First-principles data

Calculations on MnSO4 [Cmcm] (spins ferromagnetic) with PBE+U yield a total magnetic moment per atom of 0.83 μB/atom. Calculations on hexagonal Na2Nb3S6Te [P-62m] with PET-OMAD-S (machine-learned potential) yield a compression modulus of 68 GPa.